| Compound | System | Theory | Remark | Binding energy Eb of the indium 3d5/2 level with respect to the vacuum level of the surface without adsorbates (calibrated to one measured line) [eV] |
|---|---|---|---|---|
| a-InGaZnO₄ with OH coverage of 6.9 nm⁻² | surface In atom (bonded to 5 O; 4.1 Å below the adsorbate-free surface's top heavy atom; one of 2 alike) beside the adsorbed product of the step O-H* + O-Mg(C5H5)* → (O)2Mg* + CpH (earlier: MgCp2 binds at O-H and loses Cp as CpH), at a coverage of 0.86/nm² | r2SCAN ΔSCF on r2SCAN+rVV10 geometries | its lab check passed, but had no case like this; one small patch, and a learned potential made the glass; the surface is metastable, as it has a lower form; its calibration, in a metal, may not carry over; the product may have lower forms | 448.95 |